Formula; System; Theory; Remark; Result
clean W(110) surface; "reaction C3H9Si* → CH3* + C2H6Si* at a full inhibitor layer of chlorotrimethylsilane (bound by SiMe3Cl → SiC3H9* + Cl*; 2.0 per nm²), 1.48 nm² cell"; r²SCAN+rVV10; "this method missed its lab check on layers' densities and losses; the products may lie far above their lowest places"; reaction energy ΔE, products in the adsorbed state 0.49 eV
aminated m-HfO2(001) (3.8 μ-NH2 and 3.8 μ-OH per nm²); "reaction O-H* + MoO2Cl2 → O-MoO2Cl* + HCl at a full inhibitor layer of aniline (bound by aniline + NH2* → C6H6N* + NH3; 3.8 per nm²), 1.06 nm² cell, gas at 10 Pa"; transition-state theory on optB88-vdW//r²SCAN+rVV10; "not checked against measurements; from a constrained structure, not a true saddle; the slab has a lower form; with estimated vibrations"; log10 of the rate constant from the adsorbed state in s⁻¹ at 400 °C -1.4